Simulation summary

Q: What does DFT (r2SCAN) give for an O atom (bonded to 1 In, 1 Ga and 2 Zn; to 1 In, 1 Ga and 1 Zn without the defect; 3.99 Å from the defect) at interstitial H (charge +1; as a hydroxyl; nearest metals Zn at 2.3 Å, Zn at 2.4 Å, Ga at 2.5 Å, Ga at 2.8 Å and In at 3.2 Å) in InGaZnO4 quenched into the amorphous state at 270 K ps⁻¹ (remark: such values missed their lab check; a learned potential made the glass)?
A: The oxygen-17 quadrupolar coupling C_Q is 3.80 MHz and the η (EFG) is 0.74.